Simulation summary

a single Cu adatom on Cu(100) with Ni in a quarter of its top layer | RPBE (remark: not checked against measurements; the added element's arrangement is assumed) | minimum activation energy for surface diffusion by hopping 0.621 eV | activation energy for adatom exchange with a surface atom 0.746 eV
single Ru adatom on Mo(110) with Pt in a quarter of its top layer | GGA-PBEsol (remark: not checked against measurements; the added element's arrangement is assumed) | minimum activation energy for surface diffusion by hopping 1.087 eV | activation energy for adatom exchange with a surface atom 1.004 eV
single Cu adatom on one layer of pseudomorphic Ag on W(110) | r2SCAN+rVV10 (remark: not checked against measurements; the clean slab's structure differs between functionals; the added element's arrangement is assumed) | minimum activation energy for surface diffusion by hopping 0.299 eV | activation energy for adatom exchange with a surface atom 0.829 eV
single W adatom on Ru(0001) with In in a quarter of its top layer | RPBE (remark: not checked against measurements; the added element's arrangement is assumed) | minimum activation energy for surface diffusion by hopping 2.149 eV | activation energy for adatom exchange with a surface atom 2.201 eV
isolated F adatom on clean β-Mo2N(001) | RPBE (remark: the same calculation in r2SCAN+rVV10 missed its lab check on barriers) | minimum activation energy for surface diffusion by hopping 0.405 eV
single Mo adatom on Co(0001) with Al in a quarter of its top layer | r2SCAN+rVV10 (remark: not checked against measurements; the added element's arrangement is assumed) | minimum activation energy for surface diffusion by hopping 0.743 eV
a single Ru adatom on Ta(110) with Sn in a quarter of its top layer | RPBE (remark: not checked against measurements; probably depends on the cell's size; the added element's arrangement is assumed) | minimum activation energy for surface diffusion by hopping 1.388 eV
Pt adatom on Rh(100) | RPBE (remark: the same calculation in r2SCAN+rVV10 missed its lab check on barriers) | minimum activation energy for surface diffusion by hopping 0.870 eV | activation energy for adatom exchange with a surface atom 1.060 eV
single Ru adatom on monolayer MoS2 under 3% of biaxial tension | GGA-PBEsol (remark: the same calculation in r2SCAN+rVV10 missed its lab check on barriers) | minimum activation energy for surface diffusion by hopping 0.917 eV
isolated zinc atom adsorbed on the graphene basal plane | r2SCAN+rVV10 (remark: this method missed its lab check on barriers) | minimum activation energy for surface diffusion by hopping 0.006 eV
lone Ir adatom on Ir(111) capped with one pseudomorphic Cu monolayer | GGA-PBEsol (remark: not checked against measurements; the added element's arrangement is assumed) | minimum activation energy for surface diffusion by hopping 0.163 eV | activation energy for adatom exchange with a surface atom 0.159 eV
one C atom adsorbed on the Ta-terminated side of a clean θ-TaN(0001) slab | RPBE (remark: the same calculation in r2SCAN+rVV10 missed its lab check on barriers) | minimum activation energy for surface diffusion by hopping 0.548 eV